| Formula | Case | Method | Remark | Result |
|---|---|---|---|---|
| V_O with SH added, near the amorphous Al2O3/amorphous InGaZnO4 interface | a-Al2O3 side of interface 1, d = 0.6 Å | TASK | one site in one model; a metastable level in HSE06; the glass itself may hold the carrier; the passivant doesn't stay bonded at the defect; the defect moves or rebonds away from this site; includes a wider rearrangement of the stack; an unsure charge correction; its depth differs with its charge; the same calculation in HSE06 missed its lab check | transition level above valence band of amorphous InGaZnO4 (+5/+4) 0.44 eV |
| near-interface Si vacancy with 3 added H in an amorphous SiO2/amorphous InGaZnO4 stack | a-SiO2 side of interface 1, d = 1.8 Å | DFT-r2SCAN | one site in one model; one charge is only metastable; includes a wider rearrangement of the stack; the same calculation in HSE06 missed its lab check | transition level above valence band of amorphous InGaZnO4 (+2/+1) -0.22 eV |